We ran r2SCAN on VIr3Ga2 [P4/mmm] and found that its states at the Fermi level is 0.39 per eV per atom. We ran r2SCAN+rVV10 on AlCsH [#166] and found that its field gradient Vzz (Cs) is 3.10 ×10²¹ V/m², its field gradient's asymmetry (Cs) is 0.00, its quadrupole coupling size (Cs) is 0.257 MHz, its highest NQR line (Cs) is 0.055 MHz, its field gradient Vzz (Al) is 0.59 ×10²¹ V/m² and its field gradient's asymmetry (Al) is 0.00. When Pt4CuAl3 [I4/mmm] is calculated with r2SCAN (remark: metallic, and in good metals electrons carry most of the heat), the bulk over shear modulus is 2.38, the longitudinal sound speed is 4.90 km/s, the transverse sound speed is 2.54 km/s, the mean sound speed is 2.84 km/s, the Debye temperature is 351 K and the minimum lattice thermal conductivity is 0.95 W/(m K). We ran r2SCAN on FeMn4Nb [#216] and found that its field gradient Vzz (Nb) is -3.08 ×10²¹ V/m², its field gradient's asymmetry (Nb) is 0.00, its quadrupole coupling size (Nb) is 23.8 MHz, its highest NQR line (Nb) is 3.97 MHz, its field gradient Vzz (Mn) is -2.30 ×10²¹ V/m² and its field gradient's asymmetry (Mn) is 0.52. When Zr3Se [#82] is calculated with r2SCAN, the field gradient Vzz (Se) is 3.34 ×10²¹ V/m² and the field gradient's asymmetry (Se) is 0.81. We ran r2SCAN on Ca3Sr8 [#12] and found that its plasma frequency is 2.95 eV, its rms Fermi velocity is 4.47 ×10⁵ m/s, its resistivity times mean free path is 28.1 ×10⁻¹⁶ Ω m², its lowest plasma frequency is 2.84 eV, its highest plasma frequency is 3.07 eV and its resistivity times mean free path along best axis is 26.5 ×10⁻¹⁶ Ω m². We ran r2SCAN on CaY2Mg9 [R-3m] and found that its states at the Fermi level is 0.72 per eV per atom. We ran r2SCAN on Ga5Ru6Sb [#71] and found that its wavelength (dip in reflectance) is 700 nm and its reflectance (dip in reflectance) is 26 %. We ran HSE06 on Sr8BaAs6 [#148] and found that its calculated band gap is 1.33 eV. When NiPtGe2 [Pmc21] is calculated with r2SCAN, the formation energy is -0.37 eV per atom. When MgCaB14 [#74] is calculated with r2SCAN, the formation energy is -0.27 eV per atom. When Cu5Au6 [Immm] is calculated with r2SCAN, the formation energy is -0.02 eV per atom. We ran r2SCAN on Ni7As2Te [#139] and found that its formation energy is -0.11 eV per atom. When BiRh2Y5 [#140] is calculated with r2SCAN, the net magnetic moment is 0.05 μB per atom. We ran r2SCAN+rVV10 on Ca2ScZrBi4 [P2/m] and found that its mean Bader charge (Ca) is 1.38 e, its mean Bader charge (Sc) is 1.54 e, its mean Bader charge (Zr) is 1.55 e and its mean Bader charge (Bi) is -1.46 e. When C16H17IN2O3 [P-1] is calculated with r2SCAN+rVV10, the mean Bader basin volume (C) is 9.3 Å³, the mean Bader basin volume (H) is 6.0 Å³, the mean Bader basin volume (O) is 17.6 Å³, the mean Bader basin volume (N) is 13.5 Å³ and the mean Bader basin volume (I) is 46.8 Å³.